Calculated properties

amorphous SiO2 with 4.1 OH per nm², band of the O-H stretch of hydrogen-bonded OH bonded to Si (the 2nd highest in wavenumber of 3 such; one mode per cell) at the reacting site before the step O-H* + HfCl4 → O-HfCl3* + HCl, 1.5 nm² cell by PBEsol (remark: not checked against measurements; one small patch, and a learned potential made the glass; rough, from few k-points) → infrared intensity per cell, sum of the two in-plane polarizations 480 km/mol
glassy InGaZnO4, Ga atom (bonded to 4 O; 3.22 Å from the defect) at an O vacancy holding one H (charge -1; as H on metal; the missing O was bonded to 2 In, 1 Ga and 1 Zn; nearest metals In at 2.1 Å, Ga at 2.1 Å, Zn at 2.2 Å, In at 2.3 Å and Zn at 3.3 Å) by HSE06 on r2SCAN geometries (remark: such values missed their lab check; a learned potential made the glass; it may ionize in a larger cell; metals trap two of the electrons, and in HSE06 such forms are almost never as stable as charge +1) → C_Q(⁷¹Ga) -21.1 MHz
reaction Ru(acac)3* → Ru(CH3C(O)CHC(CH2)O)(acac)2* + H* on Ru(0001) precovered with 0.6 acac per nm², 1.59 nm² cell, acac: acetylacetonate by harmonic transition-state theory on RPBE//rev-vdW-DF2 (remark: any barrier to entering the layer is left out; may be too fast, as any rise to the separated fragments isn't counted) → base-10 logarithm of the reaction probability per incident gas molecule at 300 °C, if not blocked by the layer -22.2
cubic BAs (space group F-43m), interstitial Cr, neutral, 1e20 defects/cm³ by HSE06 (partly with r2SCAN force constants) + T-matrix and Boltzmann transport (remark: the same calculation in r2SCAN missed its lab check; from a small supercell, whose images affect the defect strongly) → average rate of phonon scattering by defects at 1.5 THz from bond-stiffness changes alone 0.33 ns⁻¹, average rate of phonon scattering by defects at 2 THz from bond-stiffness changes alone 1.2 ns⁻¹, average rate of phonon scattering by defects at 3 THz from bond-stiffness changes alone 13 ns⁻¹, average rate of phonon scattering by defects at 4 THz from bond-stiffness changes alone 130 ns⁻¹, average rate of phonon scattering by defects at 6 THz from bond-stiffness changes alone 110 ns⁻¹, average rate of phonon scattering by defects at 8 THz from bond-stiffness changes alone 91 ns⁻¹
aqueous silicon oxynitride etch step in which water breaks the Si-O bond of the model cluster Si(NH2)(OH)2-OSiH3 with the help of H3PO4, 3 further explicit waters, etchant at 1 mol/L, associative path by PBE0-D3(BJ)/SMD//B3LYP-D4 (remark: this method missed its lab check) → reactant-complex free energy at 25 °C, referenced to the free reactants -9.5 kJ/mol, first transition-state free energy referenced to the reactants at infinite separation (silicon–oxygen bond formation, 25 °C) 11.8 kJ/mol, Gibbs free energy of the first intermediate (adduct) relative to the separated reactants at 25 °C 2.6 kJ/mol, G(INT2, adduct) − G(separated reactants) at 25 °C -6.6 kJ/mol, Gibbs energy ΔG at 25 °C of the third intermediate (an adduct) referenced to infinitely separated reactants 15.2 kJ/mol, G_rel of the 4th TS (Si–O bond-breaking step, 25 °C, separated reactants as reference) 36.2 kJ/mol
Al ad-cluster of 2 atoms on a freestanding MoS2 sheet one layer thick, lacking one in 16 of its top S atoms, lowest form found, unreacted with the surface by r2SCAN+rVV10 (remark: this method missed its lab check; the flat form isn't level) → E/atom above the bulk metal 0.63 eV, binding energy per atom relative to free atoms (positive = bound) 3.11 eV
amorphous multicomponent oxide with In, Ga and Zn cations in a mole ratio of 2:1:3, Zn atom (neighbours O at 1.94, 1.95, 1.97 and 2.06 Å; nearest metal In at 3.06 Å; 2.56 Å from the defect) at an O vacancy holding one H (charge 0; as H on metal; the missing O was bonded to 2 In, 1 Ga and 1 Zn; nearest metals In at 1.7 Å, In at 1.8 Å, Ga at 2.5 Å, Zn at 2.6 Å and Zn at 3.2 Å) by r²SCAN (remark: not checked against measurements; a learned potential made the glass; the isotropic part lacks core polarization; this form is never the stable one in HSE06) → contact hyperfine coupling to the Zn-67 nucleus -8.3 MHz, smallest-magnitude principal value of the ⁶⁷Zn hyperfine tensor -7.1 MHz, zinc-67 principal hyperfine parameter A of intermediate magnitude -8.9 MHz, largest-magnitude principal component of the zinc-67 hyperfine interaction -8.9 MHz
interstitial hydrogen in amorphous indium gallium zinc oxide (In:Ga:Zn = 1:3:2) by DD-PBE0 (remark: a learned potential made the glass; not checked against measurements; leaves out levels buried in the valence band; some of its traps are shallow in r2SCAN, and may ionise in a larger cell) → standard deviation over sites of the filled Kohn-Sham defect level (charge -1, as a hydroxyl beside two trapped electrons) 0.51 eV
C in place of Si at the (011) twin boundary in C54-phase TiSi2, 0.88 solute atoms per nm², with a the shortest axis and c the longest by r2SCAN + Landauer transport (remark: this method missed its lab check on pure metals' clean boundaries) → excess specific resistance relative to the clean boundary 0.042 fΩ m², areal resistance 0.866 fΩ m², mean electron reflection probability 34.6 %, Landauer conductance divided by cross-sectional area 0.3998 ×10¹⁵ S/m²
Lu-doped wurtzite GaN with Lu on 8.33% of cation sites, (0001) film at +2% biaxial strain, one quasi-random Ga44Lu4N48 cell, lowest unconstrained path found for polarization reversal in 48 formula units by PBEsol (remark: not checked against measurements) → activation barrier for ferroelectric switching 92.0 meV per formula unit
Pca2_1 HfO2 (010) slab in vacuum (8 cation layers), polar axis c, with 2 × (O replaced by 2 F) on each face per 26 Å² cell by r2SCAN+rVV10 (remark: not checked against measurements) → out-of-plane distance between metal-ion layers 1 and 2, numbered from each free surface and averaged over the two 2.541 Å, out-of-plane distance between metal-ion layers 2 and 3, numbered from each free surface and averaged over the two 2.652 Å, out-of-plane distance between metal-ion layers 3 and 4, numbered from each free surface and averaged over the two 2.353 Å, out-of-plane distance between metal-ion layers 4 and 5, numbered from each free surface and averaged over the two 2.682 Å
nitrogen-on-oxygen substitutional defect in amorphous indium-gallium-zinc oxide (In:Ga:Zn molar ratio of 3:1:2), at an O site originally bonded to In at 2.03 Å, In at 2.05 Å, In at 2.08 Å, Fermi level at the conduction band minimum, against ½N2 and ½O2 by HSE06 (remark: a learned potential made the glass; not checked against measurements, and a related check on crystals missed; a single hole may be bound too weakly; one site in one model) → defect formation energy E^f[X^q] for q = 0 4.68 eV
unsupported ultrathin film of alpha-phase Al2O3 (corundum, R-3c) consisting of 12 cation layers parallel to (10-10), indexed on a 4.8 × 4.8 × 13.0 Å cell, with 3 NH3 taken up on each face per 62 Å² cell by r2SCAN+rVV10 (remark: not checked against measurements) → ECN of cation layer 1 from each surface, averaged over the two sides 4.9, ECN of cation layer 2 from each surface, averaged over the two sides 5.5, ECN of cation layer 3 from each surface, averaged over the two sides 5.7, ECN of cation layer 4 from each surface, averaged over the two sides 5.8, ECN of cation layer 5 from each surface, averaged over the two sides 5.8, ECN of cation layer 6 from each surface, averaged over the two sides 5.8
CaSi2 (space group R-3m, no. 166), oxygen displaced off-center from the silicon lattice site, the 6c Si site whose nearest neighbor is Si at 2.43 Å by r²SCAN (remark: not checked against measurements) → ΔE_f relative to the most stable O site (Ca-rich limit set by E_f = 0 for a native defect) 2.06 eV, ΔE_f relative to the most stable O site (Si-rich limit set by E_f = 0 for a native defect) 3.47 eV, defect formation energy relative to the lowest-energy O site, with chemical potentials halfway between their extremes 2.77 eV
orthorhombic Hf0.5Zr0.5O2 MIM capacitor with (111)-oriented TiN electrodes, 5.6 added O atoms per nm² and one Hf replaced by La, 7.7 Å from the electrode's outer plane at interface 1, in the orthorhombic Hf0.5Zr0.5O2, at a site bonded to 7 O, 6.3×10¹³ per cm² by r²SCAN (remark: one site in one model; another charge is nearly as low) → number of electrons the electrode gains from the defect, from Bader analysis -0.38, net atomic charge of La from Bader analysis 2.14 e, shortest bond length of the La atom, to O 2.25 Å
atomic F adsorbed on Si(111), with one F on each top Si atom, coverage 0.87 per nm² by r2SCAN+rVV10 (remark: an idealized termination; a bond of the surface opens) → substrate deformation energy E_def,sub 2.43 eV, ΔE_int of the deformed adsorbate and slab -5.98 eV, adsorption energy contribution from nonlocal vdW correlation -0.08 eV, ΔZPE of adsorption 0.07 eV, highest harmonic wavenumber of the adsorbate 835 cm⁻¹